Calculated properties

Task: estimate the PBEsol result for the band of the skeletal bend at C bonded to two C and N (mixed with the skeletal bend at CH bonded to two C; the 2nd highest in wavenumber of 4 such; one mode per cell) at the reacting site after the step OH* + aniline → NHPh* + H2O on hydroxylated (1̄11) surface of monoclinic HfO₂ with 2.3 terminal OH/nm² and 2.3 bridging OH/nm² (1.3 nm² surface cell) (remark: such values missed their lab check in r2SCAN+rVV10; the product may have lower forms).
Answer: harmonic vibrational frequency 537 cm⁻¹

Task: estimate the PBEsol at r2SCAN's lattice result for a vacancy of C next to interstitial H in 4H-SiC (P63mc) (4H polytype, charge 0, Cs symmetry, local vibrational mode: the highest of 2, mainly a stretch of Si-H) (remark: rough, as the stretch pulls hard on its neighbours).
Answer: ω_harm (96-site cell, 1 k-point) 1434 cm⁻¹

Q: What does r²SCAN give for Ga-site Si next to As-site Si in zinc-blende GaAs (F4̄3m, cubic) (charge 0, C3v symmetry, local vibrational mode: the 4th highest of 4) (remark: may lie within the host's longitudinal optical band)?
A: The harmonic frequency is 296 cm⁻¹ and the harmonic vibrational wavenumber with ³⁰Si substituted for ²⁸Si at both Si atoms of the defect is 293 cm⁻¹.

Task: estimate the HSE06 at r2SCAN's lattice result for an Al vacancy defect next to Al-site C in alpha-Al₂O₃ (charge -2, C3 symmetry, local vibrational mode: the 2nd highest of 2, mostly of atoms other than the defect's C) (remark: its lab check passed, but had no case like this).
Answer: harmonic frequency 1117 cm⁻¹

Q: What does rev-vdW-DF2 give for the band of the antisymmetric C-H stretch of CH3 bonded to Si (4 modes per cell) at the reacting site after the step O-H* + SiMe3Cl → O-SiMe2Cl* + CH4 on amorphous SiO₂ with a surface OH density of 4.1 nm⁻² (1.5 nm² surface cell) (remark: such values missed their lab check in r2SCAN+rVV10; one small patch, and a learned potential made the glass; the product may have lower forms)?
A: The intensity-weighted mean harmonic frequency is 3027 cm⁻¹.

Task: estimate the r2SCAN+rVV10 result for the band of the Si-Cl stretch of Cl bonded to Si (mixed with the motion of the slab's own bonds; one mode per cell) at the reacting site before the step Cl* + H* → HCl(g) (at neighbouring atoms of two dimers in one row (Si-Cl and Sn-H)) on (2×1)-reconstructed Si(001) with all other surface sites left bare (2.4 nm² surface cell).
Answer: harmonic vibrational frequency 533 cm⁻¹ and ν̃_harm with H replaced by ²H 533 cm⁻¹

Task: estimate the r²SCAN result for a Si antisite on the N site next to Si-site Mg in beta-Si₃N₄ (charge +3, C1 but nearly Cs symmetry, local vibrational mode: the 2nd highest of 2, mostly of atoms other than the defect's Si, in a phonon gap) (remark: its lab check passed, but had no case like this; may depend on the cell's size and k-points; may lie within the host's longitudinal optical band).
Answer: harmonic frequency 763 cm⁻¹

Task: estimate the PBEsol result for the band of the skeletal bend at C bonded to As and three C (mixed with the bend of AsH bonded to Al and C; bend of AsH bonded to three Al; the 2nd highest in wavenumber of 3 such; one mode per cell) at the reacting site after the step AsH2C(CH3)3(g) → AsHC(CH3)3* + H* (at two bonded surface atoms (bare Al and bare As)) on clean AlAs(110) (1.4 nm² surface cell) (remark: the product may have lower forms).
Answer: harmonic vibrational frequency 503 cm⁻¹

Task: estimate the PBEsol at r2SCAN's lattice result for an interstitial H atom next to an interstitial H atom in w-AlN (charge 0, C3v symmetry, local vibrational mode: the 2nd highest of 3, a rattling of H2 mixed with its rotation, which is far from harmonic, 2-fold degenerate).
Answer: harmonic frequency 1303 cm⁻¹

Task: estimate the PBEsol at r2SCAN's lattice result for an interstitial H atom next to O-site C in monoclinic ZrO₂ (P2₁/c, monoclinic) (charge +1, at a 3-fold site of O, C1 symmetry, local vibrational mode: the 2nd highest of 3, a bend or wag of H across its bond to C).
Answer: harmonic frequency 1314 cm⁻¹

Q: What does r²SCAN give for an interstitial H atom next to Be-site B in alpha-BeO (charge -2, C1 symmetry, local vibrational mode: the 2nd highest of 3, a bend or wag of H across its bond to B)?
A: The harmonic frequency is 1316 cm⁻¹ and the harmonic frequency ω with an O atom 1.57 Å away from the defect's B labeled as ¹⁸O instead of ¹⁶O is 1314 cm⁻¹.

Task: estimate the PBEsol result for the band of the Al-Cl stretch of Cl bonded to Al and Ru (one mode per cell) at the reacting site after the step AlCl3 → AlCl2* + Cl* on bare Ru(0001) surface (1.0 nm² surface cell) (remark: such values missed their lab check in r2SCAN+rVV10; the product may have lower forms).
Answer: harmonic vibrational frequency 336 cm⁻¹

Q: What does r²SCAN give for Ga on In's site next to interstitial O in bixbyite In2O3 (Ia-3) (charge +2, C1 symmetry, local vibrational mode: the 2nd highest of 2, an asymmetric O-O-O stretch) (remark: its lab check passed, but had no case like this)?
A: The harmonic frequency is 681 cm⁻¹ and the harmonic frequency ω with the defect oxygen atom labeled as ¹⁸O instead of ¹⁶O is 666 cm⁻¹.

Task: estimate the r2SCAN+rVV10 result for a gain peak (mostly the antisymmetric deformation of CH3 bonded to N) in the infrared difference spectrum (after less before, reacting groups only, field normal to the surface, 20 cm-1 line width) of the step Ge-H* + Hf(NMe2)4 → Ge-Hf(NMe2)3* + HNMe2 on hydrogen-terminated germanium (100)-(2×1) with one hydrogen atom at each end of every dimer (1.3 nm² surface cell) (remark: the product may have lower forms).
Answer: harmonic vibrational frequency 1506 cm⁻¹

Q: What does r²SCAN give for Ga-site Si next to Ga-site Al in InGaZnO₄ (P2/m, monoclinic) (Ga and Zn ordered in rows, charge +1, C1 but nearly Cs symmetry, local vibrational mode: the highest of 6, mainly a stretch of O-Si) (remark: its lab check passed, but had no case like this)?
A: The harmonic frequency is 911 cm⁻¹, the wavenumber ν̃ in the harmonic approximation (Si-30 replacing Si-28 on the defect's Si site) is 899 cm⁻¹ and the harmonic frequency ω with an O atom 1.63 Å away from the defect's Si labeled as ¹⁸O instead of ¹⁶O is 886 cm⁻¹.

Task: estimate the ωB97X-D3(BJ) result for gaseous MnI2⁺ (quintet, cation of: manganese diiodide).
Answer: harmonic vibrational frequency of mode 1 of 3 (ascending order) 84 cm⁻¹, harmonic vibrational frequency of mode 2 of 3 (ascending order) 230 cm⁻¹ and harmonic vibrational frequency of mode 3 of 3 (ascending order) 264 cm⁻¹

Q: What does rev-vdW-DF2 give for the band of the in-plane vibration of H bonded to three Mo (mixed with the up-and-down vibration of H bonded to three Mo; the higher in wavenumber of 2 such; one mode per cell) at the reacting site before the step F* + H* → HF (earlier: HF dissociates at a bond to H) on bare Mo(110) surface (1.1 nm² surface cell) (remark: such values missed their lab check in r2SCAN+rVV10)?
A: The harmonic vibrational frequency is 839 cm⁻¹.

Task: estimate the PBEsol result for the band of the bend of SiH bonded to two Ge and Si (2 modes per cell) at the reacting site after the step SiH4(g) → SiH3* + H* (at the two atoms of one dimer (bare Si and bare Si)) on clean Si0.25Ge0.75(001)-2×1 (2.5 nm² surface cell) (remark: the product may have lower forms).
Answer: intensity-weighted mean harmonic frequency 574 cm⁻¹

Q: What does PBEsol at r2SCAN's lattice give for a vacancy of Ga next to interstitial H in zinc-blende GaP (F-43m) (charge 0, C3v symmetry, local vibrational mode: the highest of 2, mainly a stretch of P-H)?
A: The ω_harm (64-site cell, 1 k-point) is 2184 cm⁻¹.

Task: estimate the PBEsol result for the band of the scissor of SiH2 bonded to Si (mixed with the scissor of SiH2 bonded to two Si; one mode per cell) at the reacting site after the step Si2H6(g) → Si2H5* + H* (at the two atoms of one dimer (bare Si and bare Si)) on clean Si0.75Ge0.25(001)-2×1 (2.4 nm² surface cell) (remark: the product may have lower forms).
Answer: harmonic vibrational frequency 843 cm⁻¹

Task: estimate the HSE06 at r2SCAN's lattice result for an interstitial H atom next to substitutional Si in cubic diamond (C) (charge -1, C3v symmetry, local vibrational mode: the 2nd highest of 2, 2-fold degenerate).
Answer: harmonic frequency 1930 cm⁻¹

Q: What does ωB97X-D3(BJ) give for gaseous GeFBr2⁻ (singlet, anion of: dibromofluorogermyl radical)?
A: The harmonic vibrational frequency of mode 1 of 6 (ascending order) is 80 cm⁻¹, the harmonic vibrational frequency of mode 2 of 6 (ascending order) is 149 cm⁻¹, the harmonic vibrational frequency of mode 3 of 6 (ascending order) is 166 cm⁻¹, the harmonic vibrational frequency of mode 4 of 6 (ascending order) is 230 cm⁻¹, the harmonic vibrational frequency of mode 5 of 6 (ascending order) is 252 cm⁻¹ and the harmonic vibrational frequency of mode 6 of 6 (ascending order) is 587 cm⁻¹.

Q: What does RPBE at r2SCAN's lattice give for an interstitial H atom next to Ga-site In in wurtzite GaN (P6₃mc, hexagonal) (charge +1, Cs symmetry, local vibrational mode: the highest of 6, mainly a stretch of N-H)?
A: The harmonic frequency is 3181 cm⁻¹.